DFT results

hafnium rhenium telluride Hf13Re2Te10 in I4, #79, well-separated dopants by r2SCAN+rVV10 -> minimum distance between the two rhenium atoms 5.896 Å
zirconium rhenium telluride Zr13Re2Te12 in P1, #1, short dopant–dopant distance by r2SCAN -> minimum distance between the two rhenium atoms 2.457 Å